Calculated properties

Formula & Space group & System & experiment & Method & Remark & Result \\
\hline
ScRuB & P31m, trigonal & neutral Ru vacancy defect, periodic cell with 27 atoms & - & GGA-PBEsol & - & density of states within about 0.4 eV of the Fermi level 0.592 states/eV per atom \\
nickeline (NiAs) & - & (11$\bar{2}$0) slab, 5.4 Å thick layer & - & DFT-LDA & - & density of states within about 0.4 eV of the Fermi level 0.647 states/eV per atom \\
Ag & Fm$\bar{3}$m, cubic & - & shear modulus = 28 GPa (approximate), Young's modulus = 76 GPa (fcc, annealed), C11 = 122 GPa (cubic, single crystal, 298 K, adiabatic), C12 = 93 GPa (single crystal, 300 K), C44 = 45.5 GPa (cubic, single crystal, 298 K, adiabatic) & RPBE & - & density of states within about 0.4 eV of the Fermi level 0.292 states/eV per atom; shear modulus (Hill average) 22.75 GPa; Young's modulus (Hill average) 61.73 GPa; elastic constant C11 85.70 GPa; elastic constant C12 64.89 GPa; elastic constant C44 38.13 GPa \\
BaNiS$_2$ & P4/nmm, tetragonal & - & - & GGA-PBEsol & - & density of states within about 0.4 eV of the Fermi level 0.534 states/eV per atom \\
ScHf2Nb & Pmm2 & - & - & GGA-PBE & - & density of states within about 0.4 eV of the Fermi level 1.024 states/eV per atom \\
HfZrN$_2$ & P4/mmm, tetragonal & Ta substitutional on Hf, substituted fraction x = 1/8 & - & GGA-PBE & - & density of states within about 0.4 eV of the Fermi level 0.309 states/eV per atom \\
Ti2CN & P4/mmm & - & - & GGA-PBE & - & density of states within about 0.4 eV of the Fermi level 0.318 states/eV per atom \\
Ta4NbWCN5 & Pm & - & - & r²SCAN & - & density of states within about 0.4 eV of the Fermi level 0.130 states/eV per atom \\
HfNbTi$_2$O$_8$ & Pmmm, orthorhombic & neutral O vacancy defect (next to 1 Nb and 2 Ti), periodic cell with 36 atoms & - & GGA-PBEsol & - & density of states within about 0.4 eV of the Fermi level 0.294 states/eV per atom \\
B2 NiGa & - & - & - & GGA-PBE & - & density of states within about 0.4 eV of the Fermi level 0.478 states/eV per atom \\
Nb$_3$CN$_2$ & I4/mmm, tetragonal & Ta substitutional on Nb (next to 1 C and 5 N), x_Ta = 6.67% & - & GGA-PBE & doubtful: the cells may differ in a second way, such as a distortion that only some of them made, so their differences needn't come from the stated change & density of states within about 0.4 eV of the Fermi level 0.394 states/eV per atom \\
TaSe$_2$ & - & Cl substitutional on Se in a sheet, x_Cl = 12.5% & - & GGA-PBE & - & density of states within about 0.4 eV of the Fermi level 0.469 states/eV per atom \\